Simulation summary

diamond cubic silicon, substitutional Tl impurity, spin magnetic moments of 1 and 0 μB in charge states 0 and -1, respectively; DD-r2SCAN (remark: from an extrapolated curve; such values missed their lab check); ΔE_rel at q = 0, initial geometry q = -1: 0.05 eV; Huang–Rhys factor for lattice relaxation after the charge-state change -1 → 0, evaluated in charge state 0: 2.7
α-quartz SiO2 (P3221), interstitial H next to interstitial O, net spin 1 μB at charge 0 and 0 μB at charge -1, in a metastable form at charge -1; HISS (remark: such values missed their lab check); ΔE_rel at q = 0, initial geometry q = -1: 2.05 eV; Huang–Rhys factor for lattice relaxation after the charge-state change -1 → 0, evaluated in charge state 0: 64; effective phonon frequency ħΩ for charge state 0 in the 0/-1 configuration coordinate diagram: 28 meV; ΔE_rel at q = -1, initial geometry q = 0: 2.93 eV; Huang–Rhys factor for lattice relaxation after the charge-state change 0 → -1, evaluated in charge state -1: 53; effective phonon frequency ħΩ for charge state -1 in the 0/-1 configuration coordinate diagram: 52 meV